(0001)-oriented α-Al2O3 with a hydroxylated surface, 15.3 bridge-bonded OH per nm², reaction O-AlEt2* + H2O2 → O-AlEt(OEt)* + H2O (oxidant's insertion; following O-H* + AlEt3 → O-AlEt2* + C2H6; the grafted Al is bonded to one O and one OH of the surface), slab model with a 1.37 nm² lateral cell by r2SCAN+rVV10 => new Al-O bond length in the product 1.76 angstrom, new C-O bond length in the product 1.41 angstrom
adsorbate-free amorphous InGaZnO4, reaction AlMe2(OiPr) → AlMe(OiPr)* + Me* (dissociative adsorption), simulation box cross-sectional area: 1.16 nm2 by r2SCAN+rVV10 (remark: one patch of a glass that a learned potential made) => newly formed Al–O bond distance in the final state 1.69 angstrom, newly formed C–Zn bond distance in the final state 2.00 angstrom
α-cristobalite SiO2(101) with 4.9 single silanols per nm², reaction O-AlCl2* + H2O2 → O-AlCl(OOH)* + HCl (co-reactant's ligand exchange; following O-H* + AlCl3 → O-AlCl2* + HCl; the grafted Al is bonded to one O and one OH of the surface), 1.63 nm² cell by r2SCAN+rVV10 => newly formed Al–O bond distance in the final state 1.77 angstrom